monoclinic rhodium palladium germanide RhPd3Ge4 [Pm] by r2SCAN meta-GGA → rhodium 4d density of states at the Fermi energy per eV per rhodium atom 0.36, palladium 4d density of states at the Fermi energy per eV per palladium atom 0.16, germanium 4s density of states at the Fermi energy per eV per germanium atom 0.059, germanium 4p density of states at the Fermi energy per eV per germanium atom 0.20
monoclinic zirconium telluride Zr2Te3 [C2/m] by r2SCAN+rVV10 → mean ε2 over 800–2500 nm (interband only, no Drude term) 18